Calculated properties

Within r2SCAN, CuBS2 (P-4m2) is found to have a bulk elastic modulus of 122 GPa. Within r2SCAN, BeSiO3 (R-3c) is found to have a bulk elastic modulus of 296 GPa.